BeVS3 (100) (Cmc2_1)
functional: r²SCAN
surface energy: 0.0 J/m²

TiCrC2 (10-14) (R-3m), no spin
functional: GGA-PBEsol
surface energy: 1.5 J/m²

Cd3BeTe4 (P-43m), (100) surface
functional: r²SCAN
surface energy: 0.4 J/m²

Ti4ON (201) (P2/m)
functional: r²SCAN
surface energy: 2.1 J/m²

Cd2SiO5 (101) (Imm2)
functional: r²SCAN
surface energy: 0.6 J/m²

Lu2ZrO5 (10-1) (C2/c)
functional: r²SCAN
surface energy: 1.3 J/m²

MgNi2Sb (331) (Fm-3m), no spin
functional: r²SCAN
remark: perhaps lowered by a distortion
surface energy: 0.9 J/m²

Sr2Ni5Zn5 (201) (Cmmm), no spin
functional: r²SCAN
surface energy: 1.2 J/m²

double perovskite Sr2TbRuO6 (010)
functional: r²SCAN
surface energy: 1.3 J/m²

ThPt2 (112) (I4/mmm)
functional: r²SCAN
surface energy: 1.4 J/m²

ZrZn (310) (Pm-3m)
functional: r²SCAN
surface energy: 2.0 J/m²

NaErMo2O8 (I-4), (100) surface
functional: r²SCAN
surface energy: 0.9 J/m²

NbMo5 (041) (Cmmm)
functional: r2SCAN+rVV10
surface energy: 3.6 J/m²

Cs2SnGe3O9 (10-11) (P6_3/m)
functional: r²SCAN
remark: may be polar
surface energy: 1.1 J/m²

La2Ge2Se (01-12) (R-3m)
functional: r2SCAN+D4
surface energy: 0.7 J/m²

ScTiNi2Sn2 (0001) (R3m), no spin
functional: r²SCAN
surface energy: 1.5 J/m²

Hf2Zn3 (151) (Cmcm)
functional: r²SCAN
surface energy: 1.8 J/m²

Li8SrAl4 (210) (I4/mmm)
functional: r²SCAN
surface energy: 0.8 J/m²

CaPd3Si2 (001) (C2/m)
functional: r²SCAN
surface energy: 1.4 J/m²

CuCdAlTe3 (C222), (011) surface
functional: r²SCAN
surface energy: 0.3 J/m²

RbScTe2 (10-14) (R-3m)
functional: r²SCAN
surface energy: 0.2 J/m²

CdAsP (Pna21), (010) surface
functional: r²SCAN
remark: may be polar
surface energy: 0.6 J/m²

Ca2Pd2In (010) (C2/c)
functional: r²SCAN
surface energy: 0.9 J/m²

RbLiZnS2 (I-4m2), (001) surface
functional: r2SCAN+rVV10
remark: may be polar
surface energy: 1.2 J/m²